First-principles data

Compound  System  Theory  Result
transition state of the gas-phase ligand exchange PtH2(CH3)Cp + AlH3 → PtH3Cp + AlH2(CH3)  singlet channel, step 1 out of 2  ωB97X-D3(BJ)  d(Al–C) for the bond formed by the reaction 2.42 angstrom; Al-C Mayer bond order (bond formed by the reaction) 0.29
gas-phase ligand exchange Al(CH3)2Cl + Al(N(CH3)2)3 → Al(N(CH3)2)(CH3)Cl + Al(N(CH3)2)2(CH3)  -  ωB97X-D3(BJ)  Al–C bond distance (reacting bond, first reactant) 1.94 angstrom; first-reactant Mayer bond order for the Al–C bond that undergoes reaction 1.10; Hirshfeld atomic charge on aluminum in reactant 1 0.58 e; second reactant's reacting Al–N bond length 1.78 angstrom; Mayer bond order (MBO) of the reactive Al–N bond in the second reactant 1.11; Hirshfeld charge on Al in the second reactant 0.58 e
reactant complex of the gas-phase ligand exchange Ru(MeCp)2 + AlCl3 → Ru(MeCp)Cl + Al(MeCp)Cl2  spin-zero state  ωB97X-D3(BJ)  d(Al–C) for the bond formed by the reaction 2.20 angstrom; Al-C Mayer bond order (bond formed by the reaction) 0.54
prereaction complex for the ligand exchange Co(CH2CHCH2)(CO)3(g) + AlI3(g) → CoI(CO)3(g) + Al(CH2CHCH2)I2(g)  spin-zero state  ωB97X-D3(BJ)  d(Al–C) for the bond formed by the reaction 2.98 angstrom; Al-C Mayer bond order (bond formed by the reaction) 0.07